First-principles data

Task: estimate the HSE06 result for Lu2Zr2S7 (Fd-3m) (lattice parameters set to La2Zr2S7 values).
Answer: computed band gap Eg 1.52 eV